[PBE+D3(BJ)] CuGaIBr3 [Cm] (remark: doubtful: the cell and its end members may not have kept one structure): energy of mixing from CuGaBr4 and CuGaI4 in the C2/m structure = 11.44 meV/atom